{"formula": "HfAg2Ba2Se5", "sg": "C2/m, monoclinic", "case": "(111) face", "xc": "r2SCAN+rVV10", "surface energy [J/m2]": 0.56}
{"formula": "Ni2ThH6", "sg": "P6/mmm, hexagonal", "case": "(10-11) face, spin-restricted", "xc": "r²SCAN", "surface energy [J/m2]": 0.91}
{"formula": "Cd5OS4", "sg": "P21", "case": "(001) surface", "xc": "r2SCAN+rVV10", "surface energy [J/m2]": 0.58}
{"formula": "FeB-type CuLa", "case": "(211) face", "xc": "r²SCAN", "surface energy [J/m2]": 0.99}
{"formula": "Ni4HfAs2", "sg": "P42/mnm, tetragonal", "case": "(211) face, spin-restricted", "xc": "r²SCAN", "surface energy [J/m2]": 1.46}
{"formula": "V3O8H", "sg": "P21/m, monoclinic", "case": "(10-2) face", "xc": "r2SCAN+rVV10", "surface energy [J/m2]": 0.30}
{"formula": "AgTe5", "sg": "Cmcm, orthorhombic", "case": "(023) face", "xc": "r2SCAN+rVV10", "surface energy [J/m2]": 0.36}
{"formula": "In6Ba", "sg": "P4/nbm, tetragonal", "case": "(110) face", "xc": "r²SCAN", "surface energy [J/m2]": 0.54}
{"formula": "Pd2ScB", "sg": "P6222, hexagonal", "case": "(20-21) face", "xc": "r²SCAN", "surface energy [J/m2]": 1.85}
{"formula": "Ba2SiSe4", "sg": "P21/m, monoclinic", "case": "(011) face", "xc": "r2SCAN+rVV10", "surface energy [J/m2]": 0.40}
{"formula": "ErNiGeSi2", "sg": "Cmmm", "case": "(101) surface, no spin", "xc": "r²SCAN", "surface energy [J/m2]": 1.44}
{"formula": "MgCaSrP2", "sg": "Cmc21, orthorhombic", "case": "(130) face", "xc": "r2SCAN+rVV10", "surface energy [J/m2]": 0.93}